First-principles data

r2SCAN predicts that MgZn2O3 in No. 156 (P3m1 chemical order, 33% hetero-pairs) (remark: doubtful: it includes the strain energy of another functional's geometry) has a formation energy per atom of -2.08 eV atom⁻¹.